First-principles data

Task: estimate the RPBE-D3//r2SCAN+rVV10 result for HNMe2 adsorbed on bare β-Si3N4(0001) (molecularly adsorbed at 0.67 per nm²) (remark: not checked against measurements; the surface is metastable, as it has a lower form).
Answer: adsorption energy E_ads (negative = exothermic) -2.64 eV

Task: estimate the RPBE//rev-vdW-DF2 result for atomic F adsorbed on Ir(211) precovered with 7.3 CO per nm² (1.09 nm² cell) (remark: the same calculation in rev-vdW-DF2 missed its lab check on clean surfaces; the layer rearranges into a lower form than its reference).
Answer: E_ads (negative if bound) -3.25 eV and adsorption energy penalty vs. the clean surface (positive = weaker binding) 0.54 eV

Task: estimate the RPBE-D3//r2SCAN+rVV10 result for SiCl4/chlorinated m-HfO2(-111) with 2.3 terminal + 6.9 bridging Cl nm⁻² (molecularly adsorbed at 0.76 per nm²) (remark: not checked against measurements).
Answer: adsorption energy E_ads (negative = exothermic) -0.35 eV

Q: What does HSE06-D3//r2SCAN+rVV10 give for N/m-ZrO2(-111), hydroxylated, 4.5 bridging OH nm⁻² (at an adsorbate coverage of 0.75 per square nanometre) (remark: not checked against measurements)?
A: The adsorption energy E_ads (negative = exothermic) is -1.62 eV and the energy of adsorption from half an isolated N2 molecule is 3.29 eV.

Task: estimate the r2SCAN+rVV10 result for the HfCl4/TiN(100) adsorption system with a bare substrate (molecularly adsorbed at 0.86 per nm²) (remark: this method missed its lab check).
Answer: adsorption energy E_ads (negative = exothermic) -3.67 eV

Task: estimate the HSE06-D3//r2SCAN+rVV10 result for SiH2(NHtBu)2 adsorbed on bare anatase TiO2(101) (molecularly adsorbed at 0.52 per nm²) (remark: not checked against measurements; at best metastable, as a reacted form is lower in r2SCAN+rVV10).
Answer: adsorption energy E_ads (negative = exothermic) -1.74 eV

Q: What does HSE06-D3//r2SCAN+rVV10 give for tBuNH2 adsorbed on bare Ge(100), with buckled dimers (p(2×2)) (coverage 0.78 per nm², intact) (remark: the same calculation in r2SCAN+rVV10 missed its lab check)?
A: The adsorption energy E_ads (negative = exothermic) is -1.59 eV.

Q: What does r2SCAN+rVV10 give for H2S on an unpassivated Si(100) wafer surface, p(2×2) with buckled dimers (molecularly adsorbed at 0.85 per nm²) (remark: this method missed its lab check; at best metastable, as a reacted form is lower in r2SCAN+rVV10)?
A: The adsorption energy E_ads (negative = exothermic) is -1.01 eV.

Task: estimate the rev-vdW-DF2 result for SiClF3 on Si-terminated NbSi2(10-12) (remark: this method missed its lab check).
Answer: E_ads (negative if bound) -0.28 eV and ΔE_form (ref. HF(g), SiH4(g), HCl(g), H2(g)) -4.92 eV

Q: What does HSE06-D3//r2SCAN+rVV10 give for Sn(NMe2)4 adsorbed on fluorinated β-Ga2O3(010), with 2.9 terminal F and 8.7 bridging F per nm² (molecularly adsorbed at 0.73 per nm²) (remark: not checked against measurements; the surface is metastable, as it has a lower form)?
A: The adsorption energy E_ads (negative = exothermic) is -3.62 eV.

Task: estimate the ωB97M-V//r2SCAN+rVV10 result for HfCl4 on hydroxylated α-Al2O3(1-102) (4.1 terminal OH, 4.1 bridging OH per nm²) (molecularly adsorbed at 0.82 per nm²) (remark: not checked against measurements; a bond of the surface opens).
Answer: adsorption energy E_ads (negative = exothermic) -3.65 eV

Task: estimate the r2SCAN+rVV10//rev-vdW-DF2 result for C2H6/Ni(111) (remark: the same calculation in rev-vdW-DF2 missed its lab check).
Answer: E_ads (negative if bound) -0.30 eV and E_form using CH4 gas and H2 gas as references 0.50 eV

Task: estimate the rev-vdW-DF2//r2SCAN+rVV10 result for Ru(EtCp)2 adsorbed on a free monolayer of MoS2, with one top S in 16 missing (molecularly adsorbed at 0.72 per nm²) (remark: not checked against measurements; the gap nearly closes, so it's sensitive to the cell and method).
Answer: adsorption energy E_ads (negative = exothermic) -0.78 eV

Task: estimate the r2SCAN+rVV10//rev-vdW-DF2 result for BH2Cl/Cu(111) (remark: the same calculation in rev-vdW-DF2 missed its lab check).
Answer: E_ads (negative if bound) -1.39 eV and ΔE_form with BH3, HCl and H2 gases as the energy reference -2.33 eV

Task: estimate the RPBE-D3//r2SCAN+rVV10 result for CO adsorbed on 4H-SiC(0001), with one OH on each top Si atom (coverage 1.02 per nm², intact) (remark: not checked against measurements; an idealized termination).
Answer: adsorption energy E_ads (negative = exothermic) -0.13 eV

Task: estimate the r2SCAN+rVV10 result for N2 adsorbed on bare Rh(111) (coverage 1.01 per nm², intact) (remark: this method missed its lab check).
Answer: adsorption energy E_ads (negative = exothermic) -0.75 eV

Task: estimate the r2SCAN+rVV10 result for SiH2(NMe2)2 adsorbed on amorphous SiO2 with 4.1 OH per nm² (molecularly adsorbed at 0.69 per nm²) (remark: this method missed its lab check; one small patch, and a learned potential made the glass; the surface is metastable, as it has a lower form).
Answer: adsorption energy E_ads (negative = exothermic) -1.03 eV

Q: What does r2SCAN+rVV10 give for (CH3)3SiCl adsorbed on bare Co(0001) (molecularly adsorbed at 1.19 per nm²) (remark: this method missed its lab check; at best metastable, as a reacted form is lower in r2SCAN+rVV10)?
A: The adsorption energy E_ads (negative = exothermic) is -0.65 eV.

Task: estimate the r2SCAN+rVV10//rev-vdW-DF2 result for NO adsorbed on Mo(321) (remark: the same calculation in rev-vdW-DF2 missed its lab check; some starts fell apart, so it may be short-lived).
Answer: E_ads (negative if bound) -3.75 eV and ΔE_form with NH3, H2O and H2 gases as the energy reference 0.70 eV

Task: estimate the r2SCAN+rVV10 result for HfCl4* on hexagonal La2O3(0001) hydroxylated to 10.0 OH per nm² (molecularly adsorbed at 0.83 per nm²) (remark: not checked against measurements; one of several forms of this termination; the surface is metastable, as it has a lower form; a bond of the surface opens).
Answer: adsorption energy E_ads (negative = exothermic) -3.93 eV

Q: What does RPBE-D3//r2SCAN+rVV10 give for pyridine adsorbed on amorphous InGaZnO4 with 6.9 OH per nm² (molecularly adsorbed at 0.86 per nm²) (remark: not checked against measurements; one small patch, and a learned potential made the glass; the surface is metastable, as it has a lower form; a bond of the surface opens)?
A: The adsorption energy E_ads (negative = exothermic) is -1.04 eV.

Q: What does rev-vdW-DF2 give for C2H6 on Si-terminated CoSi2(111) (remark: this method missed its lab check)?
A: The E_ads (negative if bound) is -0.20 eV and the E_form using CH4 gas and H2 gas as references is 0.51 eV.

Task: estimate the optB88-vdW//rev-vdW-DF2 result for the Al(CH3)3 adsorbate on the NiAl(110) slab with mixed Al–Ni termination and a pre-existing adlayer of 7.5 CH3 units per nm² (supercell area of 0.94 nm²) (remark: the same calculation in rev-vdW-DF2 missed its lab check on clean surfaces).
Answer: E_ads (negative if bound) -0.73 eV

Q: What does vdW-DF2 give for CH2F2 on an otherwise clean W(110) surface (molecularly adsorbed at 0.88 per nm²) (remark: the same calculation in r2SCAN+rVV10 missed its lab check)?
A: The adsorption energy E_ads (negative = exothermic) is -0.21 eV.